Computed values

We ran the Bethe-Salpeter equation for an X-ray absorption spectrum (on r2SCAN's bands) on cubic K$_{2}$LiAlH$_{6}$ and found that its BSE absorption cross-section at the first Li K-edge peak is 12.77 Mb.